Calculations on ZnSm<sub>2</sub>Ge<sub>2</sub> [P4/mbm] (element: Zn) with PBEsol, harmonic yield a Zn RMS thermal displacement per Cartesian direction at 298 K from PBEsol of 0.139 Å.